Calculated properties

Ag3VO4 [P21/m] was studied in HSE, where its calculated direct band gap equals 2.86 eV, its D_calc equals 5.79 g/cm^3 and its energy above the convex hull of competing phases equals 16 meV atom⁻¹.
cubic ZrAuIn [F4̄3m] was studied in HSE, where its calculated direct band gap equals 0.88 eV.